Formula & Case & Theory & Remark & Isotropic 57Fe hyperfine parameter at the most spin-polarized atom in charge state +2 [MHz] \\
\hline
Fe replacing Ga near the interface of an amorphous Al2O3 layer on amorphous InGa3Zn2O8 & a-InGa3Zn2O8 side, 0.4 Å from interface 1, site with 4 O nearest neighbors & HSE06 hybrid DFT & one site in one model; this method missed its lab check & -19.7 \\